rock-salt InP in Fm-3m / DFT (r2SCAN) / enthalpy of formation -0.09 eV per atom; vs lab value: InP (F-43m): formation enthalpy -0.46 eV/atom (298 K)
YScC3N6 in Cm, superlattice, 1/1 stacking / optB88-vdW (remark: doubtful: it includes the strain energy of another functional's geometry) / enthalpy of formation -0.90 eV per atom
SrRhNiSb2 in P4/nmm / SevenNet-l3i5 (machine-learned potential) / enthalpy of formation -0.64 eV per atom
AgHgAl2O4 in P-6m2 / DFT (r2SCAN) / enthalpy of formation -2.14 eV per atom
Zr2TeSeS2 in Pm, 1 + 1 superlattice / vdW-DF3-opt1 / enthalpy of formation -1.42 eV per atom
InAl2NAsP in Pm, superlattice, 1/1 stacking / DFT-PBEsol / enthalpy of formation -0.37 eV per atom
LiNaTaNbSe6 in Amm2, 2 + 2 superlattice / AM05 (remark: doubtful: it includes the strain energy of another functional's geometry) / enthalpy of formation -0.63 eV per atom
antiperovskite Sr3SnO in Pm-3m / DFT-PBEsol / enthalpy of formation -1.59 eV per atom